MACE-MPA-0 (machine-learned potential) predicts that monoclinic PdNiAu₂Sn₆ (space group P2₁/c) has a bulk modulus B0 of 56 GPa.
PET-OMat-S+D3(BJ) (machine-learned potential) predicts that trigonal RhPCl₂ (space group P3m1) has a bulk modulus B0 of 32 GPa.
DFT (PBEsol) predicts that TiNbO4 (space group I41md) has a bulk modulus B0 of 230 GPa.
rVV10 predicts that monoclinic AsSBr (space group P2₁/m) has a bulk modulus B0 of 24 GPa.
DFT (PBEsol) predicts that Mg2Zn3S3Te2 (space group R3m) has a bulk modulus B0 of 56 GPa.
DFT (PBEsol) gives ZrMoO4 (space group Cmmm) a bulk modulus B0 of 226 GPa.
r2SCAN meta-GGA predicts that tetragonal CrCoNi₂ (space group P4/mmm) (remark: doubtful) has a bulk modulus B0 of 200 GPa.
HSE06 hybrid DFT predicts that rhombohedral Ti₃V₃Pt₂ (space group R32) has a bulk modulus B0 of 212 GPa.
PET-OMat-S (machine-learned potential) predicts that orthorhombic NbV₃Mo₂Si₂ (space group Pmm2) has a bulk modulus B0 of 195 GPa.
PET-OMat-S (machine-learned potential) predicts that tetragonal MgSc₂Ge₂ (space group P4/mbm) has a bulk modulus B0 of 83 GPa.
DFT (PBEsol) gives tetragonal Y₃PdZn₂ (space group P4/mmm) a bulk modulus B0 of 76 GPa.
PET-MAD-S 1.6 (machine-learned potential) gives HfZr4C4 (space group I4/m) a bulk modulus B0 of 167 GPa.
SevenNet-l3i5+D3(BJ) (machine-learned potential) predicts that monoclinic Ag₂N₂C₂SO (space group Pm) has a bulk modulus B0 of 16 GPa.
SevenNet-l3i5 (machine-learned potential) gives hexagonal IrGa₂ (space group P6̄2m) a bulk modulus B0 of 157 GPa.
SevenNet-l3i5 (machine-learned potential) gives monoclinic Fe₂Co₃Ni₄ (space group C2/m) (remark: doubtful: it relaxed to a cell whose proportions differ from the given one's by over 8%) a bulk modulus B0 of 166 GPa.
SevenNet-0 (machine-learned potential) gives monoclinic VSn₂PtS₇Te (space group Cm) a bulk modulus B0 of 30 GPa.
HSE06 hybrid DFT gives orthorhombic Cs₂MgBr₃Cl (space group Immm) a bulk modulus B0 of 16 GPa.
MACE-MPA-0 (machine-learned potential) gives monoclinic ZrSnGe₂Si₄O₁₆ (space group Cm) a bulk modulus B0 of 229 GPa.
DFT (PBEsol) gives monoclinic Pb₂CN₂Br₂ (space group C2/m) a bulk modulus B0 of 37 GPa.
DFT (PBEsol) predicts that orthorhombic PbGeO₄ (space group Pnc2) has a bulk modulus B0 of 165 GPa.
DFT (PBEsol) gives cubic NbMnFeAl (space group F4̄3m) a bulk modulus B0 of 216 GPa.
DFT (PBEsol) predicts that orthorhombic AgInHfS₃ (space group Cmcm) has a bulk modulus B0 of 55 GPa.
PET-OMat-S+D3(BJ) (machine-learned potential) gives monoclinic SrCa₅Se₆ (space group C2/m) a bulk modulus B0 of 49 GPa.
vdW-DF-cx predicts that tetragonal CsRbH₂Cl₄ (space group I422) has a bulk modulus B0 of 15 GPa.
MACE-MPA-0 (machine-learned potential) predicts that orthorhombic Ni₆TiSi₂Ge₂ (space group Amm2) has a bulk modulus B0 of 164 GPa.
SevenNet-0 (machine-learned potential) predicts that monoclinic MnPt₂Cu₆ (space group C2/m) (remark: not the ground state) has a bulk modulus B0 of 118 GPa.
DFT (PBEsol) gives Cs2NiH4 (space group I4/mmm) a bulk modulus B0 of 13 GPa.
EAM (force field) predicts that monoclinic Fe₂Pt₂Cu₅Ni (space group Pm) has a bulk modulus B0 of 147 GPa.
rVV10 gives rhombohedral SnHgSe₂ (space group R3m) a bulk modulus B0 of 21 GPa.
PET-OMAD-S (machine-learned potential) gives rhombohedral BaMg₂Au₄Zn (space group R3̄m) a bulk modulus B0 of 63 GPa.
MACE-MPA-0 (machine-learned potential) predicts that trigonal Ti₂Ru₃Ga (space group P3̄m1) has a bulk modulus B0 of 231 GPa.
DFT (PBEsol) predicts that monoclinic Sc₂BiS (space group C2/m) has a bulk modulus B0 of 84 GPa.